Computed values

CdO (space group F-43m, cubic) by DFT (PBE) => Debye temperature derived from elastic moduli 226.8 K; vs observed: CdO (NaCl structure, Fm-3m): Debye temperature = 255 K (diffraction, divalent-ion scattering factors, X-ray Debye-Waller factors)
Hf<sub>2</sub>ZrN<sub>4</sub> (space group Pm, monoclinic) by PET-OMat-S (machine-learned potential) => min. optical phonon freq. at Γ (imag. as negative) 65.09 1/cm
AsSbSeTe<sub>2</sub> (space group Cm, monoclinic) by PBE+D3(BJ) => average volume per atom 27.3 Å³ per atom
Al<sub>3</sub>Ga<sub>3</sub>In<sub>2</sub>N<sub>8</sub> (space group Pm, monoclinic) by HSE06@PBE => computed E<sub>g</sub> 2.23 eV
Ru<sub>2</sub>Sr<sub>3</sub>O<sub>7</sub> (space group I4/mmm, tetragonal) by DFT (PBEsol) => net magnetization 0.29 μ_B/atom
SnGeBi<sub>4</sub>Te<sub>8</sub>, freestanding sheet, strained +1.2% along both in-plane axes by DFT (PBEsol) => electron affinity 4.50 eV
InNi<sub>2</sub>Sb (space group Pmma, orthorhombic) by MACE-MPA-0 (machine-learned potential) => heat of formation -0.18 eV per atom
B2 CoAl (space group Pm-3m) by r2SCAN meta-GGA => DOS within ~0.2 eV of E<sub>F</sub> 0.355 states/eV per atom, Fermi-surface average of v<sub>F</sub> 3.293 10⁵ m/s, polycrystalline shear modulus in the Voigt-Reuss-Hill approximation 134.0 GPa, isotropic Young's modulus in the Voigt–Reuss–Hill (VRH) scheme 328.5 GPa, C<sub>11</sub> 332.7 GPa, C<sub>12</sub> 132.7 GPa; vs observed: Young's modulus = 300 GPa (B2, 250 K)
PdZrSi<sub>2</sub> (space group Pmc2<sub>1</sub>, orthorhombic) by r2SCAN meta-GGA => DOS within ~0.2 eV of E<sub>F</sub> 0.475 states/eV per atom
Cd4S3Se (space group Pm) by GLLB-SC => CBM effective mass 0.15 m_0
Nb<sub>2</sub>TaAsO<sub>10</sub> (space group Pm, monoclinic), constrained to the TaNb<sub>2</sub>VO<sub>10</sub> lattice by DFT (PBE) => computed E<sub>g</sub> 1.31 eV
Ca3AsBr3 (space group Pm-3m) by DFT-LDA => polycrystalline shear modulus in the Voigt-Reuss-Hill approximation 27.12 GPa, isotropic Young's modulus in the Voigt–Reuss–Hill (VRH) scheme 66.86 GPa, C<sub>11</sub> 101.1 GPa, C<sub>12</sub> 11.99 GPa, C<sub>44</sub> 19.22 GPa
SnMg<sub>2</sub>SiO<sub>6</sub> (space group R3, rhombohedral) by r2SCAN meta-GGA => CBM effective mass 0.40 m_0
CaSr<sub>2</sub>O<sub>3</sub> (space group P-3m1, trigonal) by DFT (PBE) => B<sub>0</sub> 90 GPa
TiMnNaO<sub>4</sub> (space group Pnma, orthorhombic) by PBE+U => lattice parameter a 9.168 angstrom, b lattice parameter 3.042 angstrom, lattice constant c 11.39 angstrom
AlAg<sub>2</sub>Co<sub>2</sub>As (space group P3m1, trigonal), under uniaxial strain of +4.5% in the [0001] direction by optB86b-vdW => average volume per atom 15.3 Å³ per atom